First-principles data

Q: What does SevenNet-l3i5 (machine-learned potential) give for monoclinic Ge2O7ScY (No. 5)?
A: The ΔE_f is -2.58 eV/atom.

Task: estimate the vdW-DF-cx result for cubic AgAsCa (No. 216).
Answer: ΔE_f -0.60 eV/atom

Task: estimate the LDA result for rhombohedral Ge2Mo3V3 (No. 155).
Answer: ΔE_f -0.39 eV/atom

Q: What does PBEsol give for MgZn2S2Se (Imm2)?
A: The ΔE_f is -0.94 eV/atom.

Task: estimate the OFR2 result for CNb2Sb MAX phase (No. 194).
Answer: ΔE_f -0.51 eV/atom

Q: What does LDA give for rhombohedral Al2Ti3 (No. 166) (remark: doubtful)?
A: The ΔE_f is -0.31 eV/atom.

Task: estimate the SG4 result for BaRh2Sb (R-3m).
Answer: ΔE_f -0.50 eV/atom

Task: estimate the BEEF-vdW result for LaZr2Ni (P4/mmm).
Answer: ΔE_f -0.06 eV/atom

Q: What does HSE06 give for Mg2WPt3 (P4/mmm) (remark: doubtful: it includes the strain energy of another functional's geometry)?
A: The ΔE_f is -0.69 eV/atom.

Q: What does SCAN+rVV10 give for MgIrZn (I4mm)?
A: The ΔE_f is -0.34 eV/atom.

Q: What does r²SCAN give for monoclinic ordered Mg0.75Zn0.25O (No. 6)?
A: The ΔE_f is -2.61 eV/atom.

Task: estimate the LDA result for rhombohedral Ge2N4Si (No. 160) (remark: doubtful: it includes the strain energy of another functional's geometry).
Answer: ΔE_f -0.77 eV/atom

Task: estimate the LDA result for trigonal In2N6Sc3Y (No. 156).
Answer: ΔE_f -1.54 eV/atom

Task: estimate the PET-MAD-S 1.6 (machine-learned potential) result for orthorhombic Hf3Mo (No. 71).
Answer: ΔE_f -0.05 eV/atom

Task: estimate the LDA result for beta-CCuNS (No. 186).
Answer: ΔE_f 0.09 eV/atom

Task: estimate the RPA@r²SCAN result for hexagonal AlHNaP (No. 186).
Answer: ΔE_f -0.63 eV/atom